DFT results

| Formula | Symmetry | System | Functional | Remark | Result |
|---|---|---|---|---|---|
| indium nitride(101̄0) slab | P6₃mc, no. 186 | wurtzite phase, slab thickness 18.4 Å, optimized in a 1×1 cell, interplanar distance 2.05 Å at the cut, each surface terminated by In and N, In site at a depth of 0.93 Å from the outermost atom | r2SCAN | - | z − z_bulk (z along the outward surface normal) 0.09 Å; lateral displacement relative to the bulk-terminated position 0.01 Å; partial charge from Bader analysis 1.54 e; closest In-N contact 2.107 Å |
| titanium nitride | Fm3̄m, no. 225 | [112̄]-oriented open step on the titanium-terminated (111) face, single-layer step from (7 11 9) vicinal with 13.4 Å wide terraces, unreconstructed, termination with the second-lowest edge energy (PBEsol, μ at midpoint of elemental limits), least-coordinated atom Ti, CN 2, stoichiometric, Ti with CN = 2 (r ≤ 2.53 Å) | PBEsol | - | displacement Δz from the ideal bulk site along the outward normal of the vicinal surface -0.20 Å; mean bond strain with respect to the bulk crystal -7.0 %; mean energy of the filled d states (E_F set to zero) -2.15 eV |
| nickel disilicide | - | non-close-packed step running along [112̄] on the (111) surface, structure fluorite, unreconstructed, terrace termination whole Si-Ni-Si layer, step height one layer, vicinal plane (375), terrace width 9.5 Å, edge termination second in energy ranking in PBEsol at midway chemical potentials, minimum-coordination atom Si (5 neighbours), stoichiometric, Si site with 8 neighbours inside 2.80 Å | PBEsol | - | displacement Δz from the ideal bulk site along the outward normal of the vicinal surface 0.19 Å; mean bond strain with respect to the bulk crystal 1.6 % |
| magnesium(101̄1) slab | P6₃/mmc, no. 194 | 17.0 Å thick slab, relaxed (1×1) surface, cleaved between atomic layers 2.02 Å apart, Mg atom 0.37 Å below the topmost atom | r2SCAN | - | z − z_bulk (z along the outward surface normal) 0.06 Å; lateral displacement relative to the bulk-terminated position 0.01 Å; d_min(Mg-Mg) 3.124 Å |
| Ru | P63/mmc | close-packed steps (A and B in turn) on the (0001) surface, unreconstructed, one layer high, from the vicinal (01-19) surface with terraces 10.5 Å wide, with two sorts of step in turn, for the Ru atom with 10 neighbours within 3.15 Å | PBEsol | - | displacement Δz from the ideal bulk site along the outward normal of the vicinal surface 0.01 Å; mean bond strain with respect to the bulk crystal -0.2 %; mean energy of the filled d states (E_F set to zero) -2.84 eV |
| tungsten | Im3̄m, no. 229 | kink in the [001]-oriented step on the (110) surface, averaged over tungsten atoms having 8 neighbors within a 3.28 Å radius, from high-index (14 7 1̄) without reconstruction, 11.0 Å between kinks, terraces of width 6.7 Å | PBEsol | - | displacement Δz from the ideal bulk site along the outward normal of the vicinal surface -0.20 Å; mean bond strain with respect to the bulk crystal -3.0 %; mean energy of the filled d states (E_F set to zero) -2.25 eV |
| nickel monoaluminide | Pm3̄m, no. 221 | kink in the [11̄1]-oriented step on the (110) surface, no reconstruction, vicinal (6 5 2̄) cell with kinks every 8.3 Å along the step and 7.7 Å terraces, kink holding 0.5 more Al atoms than bulk plus terraces, Al with coordination number 12 at a 2.98 Å cutoff | PBEsol | - | displacement Δz from the ideal bulk site along the outward normal of the vicinal surface 0.15 Å; mean bond strain with respect to the bulk crystal 0.8 % |
| titanium disilicide(110) slab | Cmcm, no. 63 | C49 structure, a < c < b, 17.1 Å slab relaxed in the 1×1 cell, cleaved between atomic planes 0.70 Å apart, Ti-terminated on both sides, Si atom 0.30 Å below the outermost atom | r2SCAN | r2SCAN probably overstates the clean faces' magnetism | z − z_bulk (z along the outward surface normal) -0.03 Å; lateral displacement relative to the bulk-terminated position 0.06 Å; partial charge from Bader analysis -0.57 e; d_min(Si-Si) 2.461 Å |
| Ir₃Ta(100) slab | Pm3̄m, no. 221 | L12 structure, 15.6 Å slab, relaxed in the 1×1 cell, cut between atomic planes 1.95 Å apart, with Ir and Ta outermost on one side and Ir on the other, on the side cut with Ir and Ta outermost, for the Ta atom 0.01 Å below the outermost atom | r2SCAN | - | z − z_bulk (z along the outward surface normal) -0.07 Å; lateral displacement relative to the bulk-terminated position 0.00 Å; partial charge from Bader analysis 1.53 e; closest Ta-Ir contact 2.696 Å |
| Sb | R-3m | (0001) surface, A7 structure, 19.4 Å slab, relaxed in the 1×1 cell, cut between atomic planes 2.37 Å apart, for the outermost Sb atom | r2SCAN | - | z − z_bulk (z along the outward surface normal) 0.02 Å; lateral displacement relative to the bulk-terminated position 0.00 Å; partial charge from Bader analysis -0.02 e; d_min(Sb-Sb) 2.923 Å |
| cobalt | Fm3̄m, no. 225 | [011] step on the (100) surface, 7-fold coordinated Co atom (neighbors within 2.94 Å) on the stepped (3 1̄ 1) surface with 3.7 Å wide terraces and unreconstructed single-layer steps | PBEsol | - | displacement Δz from the ideal bulk site along the outward normal of the vicinal surface -0.11 Å; mean bond strain with respect to the bulk crystal -2.1 %; mean energy of the filled d states (E_F set to zero) -2.06 eV; atomic magnetic moment 1.83 μ_B |
| Ti2AlN | P63/mmc | (0001) surface, MAX-phase structure, 27.2 Å slab, relaxed in the 1×1 cell, cut between atomic planes 2.24 Å apart, with Ti outermost on one side and Al on the other, on the side cut with Ti outermost, for the N atom 1.15 Å below the outermost atom | r2SCAN | r2SCAN probably overstates the clean faces' magnetism | z − z_bulk (z along the outward surface normal) -0.01 Å; lateral displacement relative to the bulk-terminated position 0.00 Å; partial charge from Bader analysis -1.94 e; closest N-Ti contact 2.07 Å; atomic magnetic moment 0.02 μ_B |
| alumina(101̄4) slab | R3̄c, no. 167 | corundum-type structure, 17.8 Å slab, relaxed in the 1×1 cell, a cut that shares one atomic plane's atoms between the two sides, with O outermost on both sides, for the outermost O atom | r2SCAN | - | z − z_bulk (z along the outward surface normal) 0.00 Å; lateral displacement relative to the bulk-terminated position 0.12 Å; partial charge from Bader analysis -1.60 e; closest O-Al contact 1.722 Å |
| barium titanate(001) slab | P4mm, no. 99 | tetragonal perovskite structure, 16.5 Å slab, relaxed in the 1×1 cell, cut between atomic planes 1.97 Å apart, with O outermost on one side and Ba on the other, on the side cut with O outermost, for the Ti atom 0.17 Å below the outermost atom | r2SCAN | in r2SCAN the structure is unstable, or nearly so, even before it's strained; may depend on the slab's thickness | z − z_bulk (z along the outward surface normal) -0.08 Å; lateral displacement relative to the bulk-terminated position 0.08 Å; partial charge from Bader analysis 2.25 e; closest Ti-O contact 1.845 Å |
| rhodium | Fm3̄m, no. 225 | [11̄2] step on the (110) surface, 8-fold coordinated Rh atom (neighbors within 3.20 Å) on the stepped (13 11 1̄) surface with 13.1 Å wide terraces and unreconstructed single-layer steps | PBEsol | - | displacement Δz from the ideal bulk site along the outward normal of the vicinal surface -0.07 Å; mean bond strain with respect to the bulk crystal -1.4 %; mean energy of the filled d states (E_F set to zero) -2.51 eV |
| BP | F-43m | (100) surface, 18.1 Å slab, relaxed in the 1×1 cell, cut between atomic planes 1.13 Å apart, with P outermost on one side and B on the other, on the side cut with P outermost, for the outermost P atom | r2SCAN | may depend on the slab's thickness | z − z_bulk (z along the outward surface normal) -0.02 Å; lateral displacement relative to the bulk-terminated position 0.00 Å; partial charge from Bader analysis -0.28 e; closest P-B contact 1.958 Å |